DFT results

SevenNet-0 (machine-learned potential) predicts that Cu$_6$Si$_2$O$_7$ (P2/c, No. 13) has a ΔH$_f$ of -1.23 eV atom⁻¹.
r²SCAN gives GaSr$_2$P$_2$O$_8$F$_2$ (P2$_1$/c, No. 14) (+1.5% biaxial strain parallel to (001)) a d$_{max}$ from Ga to its first coordination shell of 1.984 Å and an out-of-plane strain normal to (001) of -1.217 %.
PBEsol predicts that AlCuBaH$_6$ (F$\bar{4}$3m, No. 216) has a lattice parameter a of 7.412 Å, a mass per unit volume of 3.816 g/cc and an avg. NN distance r$_{NN}$ of 1.927 Å.
LDA predicts that Li5RhO4 (C2/m) has a mean atomic volume of 9.6 Å^3/atom.